Crystal	System	Method	Remark	Energy relative to 0.375 rutile TiO2 + 0.625 rutile GeO2 [meV per formula unit]
rutile TiO2 supercell (8 formula units) with 5 Ge substituting for Ti	single SQS, relaxed to zero stress	r²SCAN+rVV10	not checked against measurements	73.4